O vacancy with 2 neighboring O replaced by 2 N, near the a-Al₂O₃/a-InGaZnO₄ interface, 2.0 Å into the amorphous Al2O3 from interface 1 by r²SCAN (remark: one site in one model; a metastable level in HSE06; the glass itself may hold the carrier; includes a wider rearrangement of the stack; the same calculation in HSE06 missed its lab check) → transition level above valence band of amorphous InGaZnO4 (+3/+2) 0.81 eV, transition level above valence band of amorphous InGaZnO4 (+2/+1) 0.63 eV
near-interfacial V_O defect with one N atom added, a-SiO₂ on a-InGaZnO₄, model #2, 1.8 Å into the amorphous SiO2 from interface 2 by r²SCAN (remark: one site in one model; one charge is only metastable; the same calculation in HSE06 missed its lab check) → transition level above valence band of amorphous InGaZnO4 (+3/+2) -0.33 eV